Simulation summary

crystal & space group & system & method & remark & result \\
\hline
Fe on Ga's site near the interface of amorphous Al2O3 on amorphous InGaZnO4 & - & 0.4 Å into the amorphous InGaZnO4 from interface 2, at a site bonded to 5 O & DFT-HSE06 & one site in one model; this method missed its lab check & isotropic Fe-57 hyperfine coupling of the atom with the most spin (charge state -1) -18.6 MHz \\
(110) slab in vacuum with 10 cation layers cleaved from bulk rock-salt ZnO (space group Fm-3m) & - & 2×2 surface unit cell, area 51 Å², HF adsorbed on both sides, 3 on each & r2SCAN+rVV10 & not checked against measurements & effective coordination number in cation layer 1 (counted from the surface, mean of both faces) 4.2; effective coordination number in cation layer 2 (counted from the surface, mean of both faces) 5.9; effective coordination number in cation layer 3 (counted from the surface, mean of both faces) 5.9; effective coordination number in cation layer 4 (counted from the surface, mean of both faces) 6.0; effective coordination number in cation layer 5 (counted from the surface, mean of both faces) 6.0 \\
SiH$_{3}$Cl* → SiH$_{2}$Cl* + H* on the Si-terminated tetragonal MoSi$_{2}$(112) surface with 9.7 CO/nm² preadsorbed & - & surface cell area 1.24 nm² & rev-vdW-DF2 & this method missed its lab check on clean surfaces' barriers; the layer has a lower arrangement that the search missed; the surface itself rearranges; counts from the reactant's rearranged layer; the top may be too high, as its layer is in a higher form than the reactant's; may include a further rebuilding of the surface; the top lies below the separated reactants or products & energy of the transition state relative to the gas-phase reactant 0.87 eV; energy of the transition state less that on the clean surface, both relative to the gas 0.88 eV \\
AlN(10$\bar{1}$0) with each surface Al terminated by one F and each surface N by one H & - & etch step *Al + *NH + HCl(g) + H2O(g) → *Al-Cl + *NH-H + H2O(g) (HCl splitting its H-Cl bond over Al and NH, with H2O as the proton's relay), 0.93 nm² surface cell & HSE06-D3(BJ)//r2SCAN+rVV10 & the product has a lower form & calculated gap of the thin slab with its surface states (after the step, with any gaseous product gone) 6.03 eV; highest occupied level of the slab (after the step, with any gaseous product gone, relative to vacuum) -9.38 eV \\
CH$_{3}$OH* → CH$_{3}$O* + H* on Cp-precovered Ru(0001) (1.3 Cp/nm²) & - & surface cell area 1.59 nm² & RPBE//rev-vdW-DF2 & the clean surface's cell may differ in width & energy of the transition state less that on the clean surface, both relative to the gas -0.01 eV \\
BiSbTe$_{3}$ & #10 & Gd substituting for Sb, atomically ordered alloy, each species in equilibrium with its pure elemental phase & r2SCAN+rVV10 with HSE06 band edges & an unsure finite-size correction; the guest's 4f shell is frozen; not checked against measurements & formation energy with Fermi level in mid gap -3.61 eV; most stable charge with Fermi level in mid gap 0.00 e \\
GaAs (F-43m) with Zr on 1.56% of the Ga sites (3.4×10²⁰ cm⁻³) & - & periodic array of neutral dopants, at the undoped r2SCAN lattice, site symmetry -43m & DFT-r2SCAN & not checked against measurements & mean nearest-neighbor distance of Zr 2.595 Å; displacement of Zr from the lattice site 0.00 Å; magnetic moment per dopant 0.93 μB; mean nearest-neighbor distance of the replaced atom in the undoped host 2.454 Å \\
the aqueous cleavage of the Si-As bond of SiH2(OH)-AsH2 (a cluster model of arsenic-doped silicon) by acid hydrolysis with H3O⁺ & - & 3 further explicit waters, etchant at 1 mol/L, associative path & ωB97M-V/SMD//B3LYP-D4 & this method missed its lab check; probably too high, as the hydronium must stay beside the bond & electronic energy of the reactant complex relative to the separated reactants -31.5 kJ/mol; electronic energy of the first transition state relative to the separated reactants (2 H transfers) 32.6 kJ/mol; electronic energy of the first intermediate relative to the separated reactants (with the bond whole) 8.5 kJ/mol; electronic energy of the second intermediate relative to the separated reactants (adduct) -13.2 kJ/mol; electronic energy of the product complex relative to the separated reactants -87.5 kJ/mol \\